DFT results

[rev-vdW-DF2//r2SCAN+rVV10] α-cristobalite SiO2(101) surface carrying 4.9 fluorine atoms per nm² on which 1.8 oxygen atoms per nm² have then been exchanged for 2 F apiece, 1.63 nm² cell: shift of the vacuum level from the unmodified surface, relative to the potential deep in the slab = 0.08 eV
[r2SCAN+rVV10] originally adsorbate-free Si(100) with buckled dimer rows in p(2×2) order, with 3.4 N nm⁻² added by adsorption, 1.18 nm² cell (remark: a rebuilt layer, which a real surface needn't reach; this method missed its lab check on level shifts): shift of the vacuum level from the unmodified surface, relative to the potential deep in the slab = -0.16 eV
[rev-vdW-DF2//r2SCAN+rVV10] initially bare Cu2O(111), after adsorbing 2.4 HCl per nm², 1.24 nm² cell (remark: a rebuilt layer, which a real surface needn't reach): shift of the vacuum level from the unmodified surface, relative to the potential deep in the slab = -0.26 eV
[RPBE//r2SCAN+rVV10] tetragonal SrTiO3(001) with TiO2 termination, initially bare, after exchange of 5.0 O/nm², each for 2 Cl, 1.21 nm² cell (remark: a rebuilt layer, which a real surface needn't reach): shift of the vacuum level from the unmodified surface, relative to the potential deep in the slab = 0.96 eV
[RPBE//r2SCAN+rVV10] hydroxylated α-Al2O3(1-102), with 4.1 terminal OH and 4.1 bridging OH per nm², after replacing 5.8 OH per nm² by Br, 1.22 nm² cell (remark: a rebuilt layer, which a real surface needn't reach; the starting surface has a lower form): shift of the vacuum level from the unmodified surface, relative to the potential deep in the slab = 2.08 eV
[RPBE//r2SCAN+rVV10] reorganized form of the bare monoclinic ZrO2 (001) facet after HCl adsorption to a coverage of 0.9 nm⁻², 1.07 nm² cell: shift of the vacuum level from the unmodified surface, relative to the potential deep in the slab = -0.23 eV
[RPBE//r2SCAN+rVV10] β-Si3N4(10-10) surface bearing 4.5 NH2 and 4.5 NH per nm², with 4.5 HF per nm² adsorbed, 1.32 nm² cell: shift of the vacuum level from the unmodified surface, relative to the potential deep in the slab = 0.27 eV
[r2SCAN+rVV10] initially bare α-MoO3(010), after replacing 3.1 O per nm² by 2 Cl each, 1.29 nm² cell (remark: a rebuilt layer, which a real surface needn't reach; the slab may be too thin): shift of the vacuum level from the unmodified surface, relative to the potential deep in the slab = -0.71 eV
[HSE06//r2SCAN+rVV10] hydroxyl-terminated MgO(111) slab (13.1 bridging OH/nm²) that has adsorbed 1.1 HCl/nm², 0.92 nm² cell: shift of the vacuum level from the unmodified surface, relative to the potential deep in the slab = 2.41 eV
[HSE06//r2SCAN+rVV10] diamond(111), with one H on each top C atom, after adsorbing 6.8 HF per nm², 0.88 nm² cell (remark: a rebuilt layer, which a real surface needn't reach; r2SCAN+rVV10 missed its lab check on level shifts): shift of the vacuum level from the unmodified surface, relative to the potential deep in the slab = 0.97 eV
[RPBE//r2SCAN+rVV10] AlN(0001) with 6.0 × 10¹⁴ HF/cm² adsorbed on an initial termination of 75% Al–OH and 25% Al–H2O, 1.00 nm² cell (remark: a rebuilt layer, which a real surface needn't reach; the polar slab has an unscreened field; the starting surface has a lower form): shift of the vacuum level from the unmodified surface, relative to the potential deep in the slab = 1.24 eV
[rev-vdW-DF2//r2SCAN+rVV10] anatase TiO2(001) with 0.8 HCl per nm² adsorbed on the clean surface, 1.28 nm² cell (remark: a rebuilt layer, which a real surface needn't reach; the starting surface has a lower form): shift of the vacuum level from the unmodified surface, relative to the potential deep in the slab = 0.49 eV